PBE+D3 gives a neutral Bi monovacancy in BiSbTe3 (R3m) (35-atom simulation cell) (remark: doubtful) a M_tot per cell of 0.000 μ_B and a largest on-site spin moment of 0.000 μ_B. PBE+D3 predicts that rock-salt lithium chloride(110) (Fm-3m) (d_slab = 5.4 Å) (remark: doubtful: it includes the strain energy of another functional's geometry) has a surface formation energy of 0.7 J/m².